{"formula": "rhombohedral Y₃InO₆", "sg": "R-3", "xc": "r2SCAN", "Y 4d orbital occupancy per atom": 1.2, "yttrium 4d band centre (filled states only, valence band top at zero) [eV]": -1.99, "In 5s orbital occupancy per atom": 0.6, "indium 5s band centre (filled states only, valence band top at zero) [eV]": -5.32, "In 5p orbital occupancy per atom": 0.7, "indium 5p band centre (filled states only, valence band top at zero) [eV]": -2.65}
{"formula": "trigonal HfGeCl₆", "sg": "P-31c", "xc": "r2SCAN+rVV10", "absolute value of eQV_zz/h at the germanium nucleus [MHz]": 1.93, "highest Ge NQR frequency [MHz]": 0.322, "Vzz at the Cl nucleus [×10²¹ V/m²]": -7.29, "EFG asymmetry parameter η at the Cl site": 0.48, "absolute value of eQV_zz/h at the chlorine nucleus [MHz]": 14.4, "highest Cl NQR frequency [MHz]": 7.48}
{"formula": "V4InC3", "sg": "P63/mmc", "xc": "r2SCAN", "V 3d orbital occupancy per atom": 3.8, "occupied V 3d band center relative to the Fermi level [eV]": -3.08, "In 5s orbital occupancy per atom": 1.1, "occupied In 5s band center relative to the Fermi level [eV]": -6.36, "In 5p orbital occupancy per atom": 2.3, "occupied In 5p band center relative to the Fermi level [eV]": -3.96}
{"formula": "Tl2U2ZrSe6", "sg": "C2/m", "xc": "r2SCAN+rVV10", "calculated energy gap including spin-orbit interaction [eV]": 0.00}
{"formula": "trigonal SrGa₂H₂", "sg": "P-3m1", "xc": "r2SCAN", "minimum gallium–hydrogen bond distance d_min [angstrom]": 1.67, "minimum strontium–hydrogen bond distance d_min [angstrom]": 2.58}
{"formula": "Co2Mn3Sn(PO4)6", "sg": "P1", "xc": "r2SCAN+U", "average Bader charge of Co [e]": 1.52, "average Bader charge of Mn [e]": 2.04, "average Bader charge of Sn [e]": 2.75, "average Bader charge of P [e]": 3.90, "average Bader charge of O [e]": -1.47}
{"formula": "hexagonal Ti₄C₂SbAs", "sg": "P-6m2", "xc": "r2SCAN", "atomic volume [Å³ per atom]": 14.1}
{"formula": "HfTaW4", "sg": "F-43m", "xc": "r2SCAN", "hafnium 5d density of states at the Fermi energy per eV per hafnium atom": 0.32, "tantalum 5d density of states at the Fermi energy per eV per tantalum atom": 0.35, "tungsten 5d density of states at the Fermi energy per eV per tungsten atom": 0.38}